DFT results

PBEsol ΔSCF on r2SCAN+rVV10 geometries predicts that a C atom (in a molecule with no bond to the surface; bonded to 3 H and N; one of 2 alike) of intact adsorbed Me2NNH2 on α-cristobalite SiO$_{2}$(101) surface with 4.9 single silanol groups per nm² (adsorbate coverage of 0.61 per nm²) (remark: not checked against measurements) has a core-level C 1s binding-energy shift (relative to C bonded to 3 H and N in gaseous Me2NNH2, a mean over 2 such atoms) of 0.52 eV. HSE06 ΔSCF on r2SCAN+rVV10 geometries predicts that a C atom (in C6H16HfN2; bonded to 3 H and N; one of 2 alike) of the adsorbed product of the step O-H* + O-Hf(NEtMe)3* → (O)2Hf(NEtMe)2* + HNEtMe (earlier: Hf(NEtMe)4 binds at O-H and loses NEtMe as HNEtMe) on hydroxylated alpha-phase Al$_{2}$O$_{3}$ (0001) with 15.3 × 10¹⁴ bridging OH groups per cm² (adsorbate coverage of 0.73 per nm²) (remark: not checked against measurements; the product may have lower forms) has a C 1s CLS referenced to C bonded to 3 H and N in free Hf(NMeEt)4, average of 4 like atoms of -1.14 eV. PBEsol ΔSCF on r2SCAN+rVV10 geometries gives a C atom (bonded to 3 H and C) of intact adsorbed AlMe2(OiPr) on F-terminated m-HfO$_{2}$(-111) (18.3 F nm⁻²) (adsorbate coverage of 0.76 per nm²) (remark: not checked against measurements; the surface is metastable, as it has a lower form; a bond of the surface opens) a C 1s binding energy minus that of C bonded to 3 H and one C in gaseous AlMe2(OiPr) of 1.51 eV. PBEsol ΔSCF on r2SCAN+rVV10 geometries gives a C atom (in a molecule with no bond to the surface; bonded to 3 H and In; one of 3 alike) of intact adsorbed InMe3 on ruthenium (0001) bearing a complete H adlayer in the fcc positions (adsorbate coverage of 0.99 per nm²) (remark: not checked against measurements) a chemical shift ΔE$_{b}$ of the C 1s core level, vacuum-referenced by adding the adsorbate-free surface's work function, relative to C bound to 3 H and In in an isolated In(CH3)3 molecule of -1.69 eV. r2SCAN ΔSCF on HSE06 geometries gives a C atom (bonded to 1 C at 1.55 Å and 3 Si at 1.93 to 1.96 Å; bonded to the added C; 1.1 Å into the 4H-SiC from the interface) at interstitial C (charge 0; 0.9 Å into the 4H-SiC from the interface) in a stack of 4H-SiC(1-100)/SiO$_{2}$ interface structure (remark: atoms' shifts narrowly missed their lab check; one small model of the interface; includes a wider rearrangement of the stack; atoms move off their sites) a defect-induced shift in the C 1s binding energy of the same atom of 0.88 eV. r2SCAN ΔSCF on r2SCAN+rVV10 geometries gives a C atom (in C6H17N2Si; bonded to 3 H and N; C-N 1.50 Å; one of 3 alike) of reacted SiMe2(NMe2)2 (split into C6H17N2Si (on N and Si) and H (on N)) on bare (0001) β-Si$_{3}$N$_{4}$ (adsorbate coverage of 0.67 per nm²) (remark: not checked against measurements; the surface is metastable, as it has a lower form; other products may be lower) a ΔE$_{b}$(C 1s) vs. C bound to 3 H and one N in gaseous (CH3)2Si[N(CH3)2]2 of 0.61 eV, a ΔBE_initial(C 1s) vs. C bonded to 3 H and N in SiMe2(NMe2)2(g) of 1.84 eV and a final-state contribution to the C 1s binding-energy shift relative to C bonded to 3 H and N in gas-phase SiMe2(NMe2)2 of -1.23 eV. HSE06 ΔSCF on r2SCAN+rVV10 geometries predicts that a C atom (bonded to 2 H, C and Al; one of 2 alike) of intact adsorbed AlEt3 on pristine AlN(10-10) (adsorbate coverage of 1.08 per nm²) (remark: not checked against measurements; partly dissociated, with a bond stretched by over 18%; at best metastable, as a reacted form is lower) has a XPS chemical shift of C 1s with respect to C bound to 2 H, C and Al in gaseous triethylaluminium of -0.80 eV. r2SCAN ΔSCF on r2SCAN+rVV10 geometries gives a C atom (in C7H9; bonded to H and 2 C, and to Ir of the surface; one of 2 alike) of the adsorbed product of the step Ru(EtCp)2 → Ru(EtCp)* + EtCp* on Ir(111), with a quarter layer of O in fcc hollows (2×2) (coverage 0.98 per nm²) (remark: not checked against measurements; the product may have lower forms) a core-level C 1s binding-energy shift (relative to C bonded to H, 2 C and Ru in gaseous Ru(EtCp)2, the lower in binding energy of 2 such, after adding the adsorbate-free surface's work function) of -0.40 eV, an initial-state part of the C 1s shift (relative to C bonded to H, 2 C and Ru in gaseous Ru(EtCp)2, the lower in binding energy of 2 such, after adding the adsorbate-free surface's work function) of 1.83 eV and a final-state (screening) part of the C 1s shift (relative to C bonded to H, 2 C and Ru in gaseous Ru(EtCp)2, the lower in binding energy of 2 such, after adding the adsorbate-free surface's work function) of -2.23 eV. PBEsol ΔSCF on r2SCAN+rVV10 geometries predicts that a C atom (in C4H10AlO; bonded to 3 H and C; one of 2 alike) of the adsorbed product of the step N-H* + AlMe2(OiPr) → N-AlMe(OiPr)* + CH4 on (111) surface of TiN with a full NH overlayer where the next nitrogen layer would lie (adsorbate coverage of 1.08 per nm²) (remark: not checked against measurements; an idealized termination; the product may have lower forms; the hole is probably overscreened in this small cell) has a core-level C 1s binding-energy shift (relative to C bonded to 3 H and C in gaseous AlMe2(OiPr), after adding the adsorbate-free surface's work function) of -1.89 eV. r2SCAN ΔSCF on r2SCAN+rVV10 geometries gives a C atom (in C3H9Si; bonded to 3 H and Si; one of 3 alike) of reacted SiHMe3 (split into C3H10OSi (with OH from the slab, with no bond to the surface) and H (on Si)) on Si0.5Ge0.5(100), with OH on each dimer's Si and H on its Ge, on alternate sides of the row (coverage 0.82 per nm²) (remark: not checked against measurements; one random arrangement of the alloy; other products may be lower) a core-level C 1s binding-energy shift (relative to C bonded to 3 H and Si in gaseous SiHMe3) of -1.24 eV, an initial-state part of the C 1s shift (relative to C bonded to 3 H and Si in gaseous SiHMe3) of -0.09 eV and a final-state (screening) part of the C 1s shift (relative to C bonded to 3 H and Si in gaseous SiHMe3) of -1.15 eV. PBEsol ΔSCF on r2SCAN+rVV10 geometries predicts that a C atom (in C6H5CoO; bonded to H, 2 C and Co; one of 5 alike) of the adsorbed product of the step CoCp(CO)2 → Co(C5H5)(CO)* + CO* on Pt(111) (clean surface) (adsorbate coverage of 0.94 per nm²) (remark: not checked against measurements; not fully relaxed in its magnetic state; the product may have lower forms) has a core-level C 1s binding-energy shift (relative to C bonded to H, 2 C and Co in gaseous CoCp(CO)2, after adding the adsorbate-free surface's work function) of -1.04 eV. RPBE ΔSCF on r2SCAN+rVV10 geometries gives a C atom (bonded to O and 3 C; C-O 1.42 Å, C-C 1.53 Å) of intact adsorbed Hf(OtBu)4 on Mo(110) (clean surface) (adsorbate coverage of 0.65 per nm²) (remark: not checked against measurements; the hole is probably overscreened in this small cell; a charge-transfer final state, so the main line may lie higher) a core-level C 1s binding-energy shift (relative to C bonded to O and 3 C in gaseous Hf(OtBu)4, after adding the adsorbate-free surface's work function) of -0.33 eV.